First-principles data

## gaseous Ti(OEt), name: ethoxotitanium
ωB97M-V//ωB97X-D3(BJ) results
remark: not checked against measurements
anion vertical detachment energy: 0.84 eV

## rocksalt-structured AlN with substitutional Dy at a cation fraction of 33.3%, stress-free, one quasi-random Al32Dy16N48 cell
r²SCAN+rVV10 results
remark: this method missed its lab check
energy relative to the wurtzite phase: 314.4 meV per formula unit

## gas-phase ion-pair formation e⁻ + In(OMe)2 → In(OMe)⁺ + OCH3⁻ + e⁻
CCSD(T)//ωB97X-D3(BJ) results
remark: not checked against measurements
thermochemical threshold energy at 0 K: 7.97 eV

## Nb adatom on the Al termination of DO22 Al3Nb(110), ideal cut, lowest-energy termination
DFT (r2SCAN) results
remark: this method missed its lab check on pure metals' adatoms; its lowest form is Nb on Al's site plus Al adatom; may include the magnetism of the slab's underside; uses lower magnetic states in which it wasn't relaxed
migration barrier (along [-110]): 0.92 eV
activation energy of diffusion, formation plus migration (along [-110], stoichiometric crystal at 300 °C): 3.14 eV
migration barrier counted from the lowest metastable state on its path (along [-110]): 0.48 eV
migration barrier (across [-110]): 1.47 eV
activation energy of diffusion, formation plus migration (across [-110], stoichiometric crystal at 300 °C): 3.70 eV
migration barrier counted from the lowest metastable state on its path (across [-110]): 1.04 eV

## hydrogenated amorphous silicon carbonitride (SiCN:H) with 21% H (modelled as Si46N32C26H28), reaction Si-H + HF → Si-F + H2 of one molecule with one Si-H bond, at one 1.49 Å bond picked for a low transition state, with the attacked Si bonded to 1 H, 1 N and 2 C, and the leaving H to 1 Si
PBE0-D3(BJ) on r²SCAN+rVV10 geometries results
remark: not checked against measurements; the glass is a bond-switching model; other bonds change too; this glass's gap and easiest reactions may be those of defects
energy of the molecule beside the bond before it reacts (relative to the free gas and the empty glass): -0.37 eV

## La–Ce co-doped polar o-phase HfO2 (Pca2_1) with La on 6.25% and Ce on 3.12% of cation sites, compensated by vacancies on 1.56% of O sites, stress-free, one quasi-random Hf29La2CeO63 cell, uniform polarization reversal with oxygen crossing the cation planes, through Pbcm
r²SCAN+rVV10 results
volume per cation site (at the transition state): 33.36 Å³
computed band gap (at the transition state): 2.07 eV

## wurtzite ZnO (P63mc), N on O's site next to interstitial Zn, charge +2, spin 1/2, about C1 symmetry, nucleus: Zn with 3 O at 1.95 to 1.97 Å and 1 N at 2.09 Å, 2.09 Å from the atom with the most spin
hybrid DFT (HSE06) results
quadrupole coupling eQVzz/h of ⁶⁷Zn: 17.1 MHz
field-gradient asymmetry η: 0.59
net spin on the atom (in its Voronoi cell): 0.039 electrons
net s spin on the atom (in its PAW sphere): -0.002 electrons
net p spin on the atom (in its PAW sphere): 0.014 electrons
net d spin on the atom (in its PAW sphere): 0.027 electrons

## gas-phase reaction SbCl2(OH) → SbCl2 + OH
ωB97M-V//PBE0-D3(BJ) results
remark: not checked against measurements
bond dissociation enthalpy at 298 K: 352.5 kJ/mol
Gibbs energy of reaction at 298 K and 1 bar: 308 kJ/mol
Gibbs energy of reaction at 500 K and 1 bar: 278 kJ/mol
Gibbs energy of reaction at 700 K and 1 bar: 248 kJ/mol

## loss of one I atom from adsorbed Al(C2H5)I to the surface, forming Al(C2H5)* and I*, on Al-terminated CuAl2(001) (θ phase)
RPBE//rev-vdW-DF2 results
remark: this method puts whole depositions too far uphill
reaction energy (each species adsorbed separately): 0.18 eV

## bare RuAl (110) substrate, C atom (bonded to 3 H and N; C-N 1.47 Å; one of 6 alike) of intact adsorbed Ti(NMe2)4, coverage 1.00 per nm²
r²SCAN ΔSCF on r²SCAN+rVV10 geometries results
remark: its lab check passed, but had no case like this
core-level C 1s binding energy (from the Fermi level, calibrated to one measured line): 285.42 eV

## Ru(0001) (clean surface), O atom (in C5H7O2; bonded to C, and to Ru of the surface; O-C 1.31 Å, O-surface Ru 2.03 Å) of the adsorbed product of the step Cu(acac)2 → Cu(acac)* + acac*, coverage 0.99 per nm²
PBEsol ΔSCF on r²SCAN+rVV10 geometries results
remark: not checked against measurements; the product may have lower forms
core-level O 1s binding-energy shift (relative to O bonded to 2 H in gaseous H2O, after adding the adsorbate-free surface's work function): -4.04 eV

## Si3N4 on Si(001), N atom (bonded to 3 Si at 1.76 to 1.80 Å; 0.4 Å into the Si from the interface) in a stack
r²SCAN ΔSCF on HSE06 geometries results
remark: atoms' shifts narrowly missed their lab check; one small model of the interface; includes this model's interface dipole
core-level N 1s binding-energy shift (relative to the mean line inside the amorphous Si3N4): -0.31 eV

## GeMe4 adsorbed on hydroxylated α-Al2O3(0001), with 15.3 bridging OH per nm², coverage 0.73 per nm², intact
rev-vdW-DF2//r²SCAN+rVV10 results
remark: not checked against measurements
adsorption energy (negative if bound): -0.39 eV

## W (Im-3m), step along [1-11] on the (110) surface, unreconstructed, one layer high, from the vicinal (6 5 -1) surface with terraces 14.2 Å wide
r²SCAN+rVV10 on rescaled PBEsol geometries results
remark: such dipoles came out smaller than the few measured ones
step dipole moment per period (positive if it lowers the work function): 0.176 D

## Pt2Al3 (P-3m1, #164), r2SCAN structure
hybrid DFT (HSE06) results
mean Fermi velocity: 11.9 ×10⁵ m/s

## Y–Ti co-doped polar o-phase HfO2 (Pca2_1) with Y on 6.25% and Ti on 3.12% of cation sites, compensated by vacancies on 1.56% of O sites, stress-free, one quasi-random Hf29Y2TiO63 cell, uniform polarization reversal with oxygen crossing the cation planes, through Pbcm
r²SCAN+rVV10 results
mean travel of the anions relative to the cations: 0.709 Å
effective charge of an anion over its travel: -2.04 e

## bare TiN(100), ordered monolayer of the phosphonic acid C18H39O3P (R-PO(OH)2 → RPO3* + H2, R = octadecyl), 3.2 molecules per nm², 2 per cell
rev-vdW-DF2 results
number of gauche bonds in the tails: 0 per cell
mean number of bonds to the surface: 3 per molecule
mean bond length from the molecule's O to the surface's Ti: 2.01 Å

## Si(100)-(2×1), with one F on each dimer atom, etch step (*Si)2(*SiF)SiF + F2(g) → (*Si)(*SiF)SiF2 + *SiF (F2 breaking the Si-Si back bond; biaxially strained by +2%), 1.23 nm² cell
r²SCAN+rVV10 results
remark: not checked against measurements
reaction energy (from the separated reactants to the product): -7.36 eV

## reaction PtCl2(CO)2* → PtCl2(CO)* + CO* on Si-terminated PtSi(011) (axes b < a < c)
r²SCAN+rVV10//rev-vdW-DF2 results
remark: the same calculation in rev-vdW-DF2 missed its lab check; it probably has a faster way to split; only an estimate, as no saddle converged
energy of the transition state relative to the gas-phase reactant: -2.00 eV

## Mg-Zr co-doped wurtzite AlN with 12.5% Mg and 12.5% Zr on the cation sites, stress-free, one quasi-random Al36Mg6Zr6N48 cell, uniform polarization reversal through the layered hexagonal structure
DFT (PBEsol) results
remark: the same calculation in r2SCAN+rVV10 missed its lab check; real films switch at far lower fields
intrinsic coercive field from the path's steepest slope (forward): 13.9 MV/cm
intrinsic coercive field from the path's steepest slope (backward): 14.1 MV/cm

## the gas-phase reaction MoO2Et2 → MoO2Et + Et
r²SCAN-D4//PBE0-D3(BJ) results
bond dissociation enthalpy at 298 K: 248.6 kJ/mol

## amorphous WO3 slab with a surface OH density of 4.1 per nm², modeling the native oxide on tungsten, reaction O-H* + Ru(EtCp)(NC4H4) → O-Ru(NC4H4)* + EtCpH (Ru(EtCp)(NC4H4) = (ethylcyclopentadienyl)(pyrrolyl)ruthenium), 1.46 nm² cell
rev-vdW-DF2//r²SCAN+rVV10 results
remark: not checked against measurements; one patch of a glass that a learned potential made
reaction energy (from the separated reactants to the adsorbed products): -0.16 eV
reaction energy (from the separated reactants to the separated products): 1.14 eV
desorption energy of the gaseous product: 1.30 eV

## monoclinic ZrO2(-111) hydroxylated to 4.5 bridged OH groups/nm², surface Zr atom (bonded to 6 O; 1.8 Å below the adsorbate-free surface's top heavy atom) beside reacted XeF2 (split into Xe (with no bond to the surface) and 2 × F (on Zr)), coverage 0.75 per nm²
r²SCAN on r²SCAN+rVV10 geometries results
remark: other products may be lower
Bader charge of Zr (ground state): 2.65 e
Bader charge of Zr (with the core hole, counting its charge): 2.70 e

## amorphous Ta2O5 with 4.7 OH/nm², reaction O-H* + Hf(MeCp)2Me(OMe) → O-Hf(MeCp)2(OMe)* + CH4 (Hf(MeCp)2Me(OMe) = methoxo(methyl)bis(methylcyclopentadienyl)hafnium), 1.27 nm² cell, gas at 10 Pa
transition-state theory on optB88-vdW//r²SCAN+rVV10 results
remark: r2SCAN+rVV10 missed its lab check on sticking probabilities; one patch of a glass that a learned potential made; the adsorbed molecule has a nearly broken bond; the slab has a lower form
log10 of the net rate per site in s⁻¹, ignoring competing reactions (150 °C): 4.1
log10 of the net rate per site in s⁻¹, ignoring competing reactions (250 °C): 4.1
log10 of the net rate per site in s⁻¹, ignoring competing reactions (350 °C): 4.0
log10 of the net rate per site in s⁻¹, ignoring competing reactions (450 °C): 3.9

## neutral Zr atom interacting with a neutral Lu atom in vacuum, lowest electronic state found, relative to the separate atoms
scalar-relativistic ωB97M-V results
remark: not checked against measurements
interaction energy (0.35 Å apart): 9580.2 eV
interaction energy (0.4 Å apart): 6561.0 eV
interaction energy (0.45 Å apart): 4619.8 eV
interaction energy (0.5 Å apart): 3282.7 eV
interaction energy (0.6 Å apart): 1707.2 eV
interaction energy (0.7 Å apart): 962.5 eV

## gas-phase reaction TaF3(OH)2 → TaF3(OH) + OH
ωB97M-V//PBE0-D3(BJ) results
remark: not checked against measurements
bond dissociation enthalpy at 298 K: 475.7 kJ/mol
Gibbs energy of reaction at 298 K and 1 bar: 427 kJ/mol
Gibbs energy of reaction at 500 K and 1 bar: 394 kJ/mol
Gibbs energy of reaction at 700 K and 1 bar: 361 kJ/mol

## amorphous In-Ga-Zn oxide (In:Ga:Zn = 5:1:6), O atom (bonded to 1 In and 3 Zn; 2.54 Å from the defect) at interstitial H (charge -1; as H on metal; nearest metals In at 1.9 Å, Zn at 1.9 Å, Zn at 2.4 Å, In at 2.5 Å and Ga at 3.2 Å)
DFT (r2SCAN) results
remark: such values missed their lab check; a learned potential made the glass; usually not the lowest form at this charge
quadrupole coupling C_Q of ¹⁷O: 3.71 MHz
field-gradient asymmetry η: 0.36

## wz-AlN with a cation-site Sc concentration of 50%, (0001) film at -1% biaxial strain, one quasi-random Al24Sc24N48 cell
DFT (r2SCAN) results
remark: the same calculation in r2SCAN+rVV10 missed its lab check
electromechanical coupling kt²: 31.5 %

## (Be, Ta) co-doped rutile TiO2 with 1 Be and 2 Ta on Ti sites in 8 formula units, lowest arrangement found, stress-free, space group Cm
r²SCAN+rVV10 results
remark: not checked against measurements; the rutile cell is partly reconstructed
share of O in the valence band edge: 0.97
share of Ti in the conduction band edge: 0.89
share of O in the conduction band edge: 0.08

## Ru at the coincidence interface of Mo(110) with β-Si3N4(0001), substituting for Mo 1.0 Å from the interface plane, one solute atom per 1.05 nm², matched at 15:2 surface cells, rotated by 19.5°, Si3N4 strained by 3.6% and 1.5%
DFT (r2SCAN) results
remark: not checked against measurements; an idealized interface, with no sites tried inside the Si3N4
segregation energy from a substitutional site in bulk Mo (negative if bound): -0.77 eV

## gaseous MoCl2(CO)2, name: dicarbonyldichloromolybdenum
ωB97M-V//ωB97X-D3(BJ) results
remark: the singlet is spin-contaminated, so the true gap is probably about twice this
electronic energy of the singlet relative to the triplet: 0.23 eV

## an O vacancy with added 2 F near the interface of amorphous Al2O3 on β-Ga2O3(-201), 1.1 Å into the amorphous Al2O3 from interface 1
hybrid DFT (HSE06) results
remark: one site in one model
net spin moment (charge state 0): 0.00 μB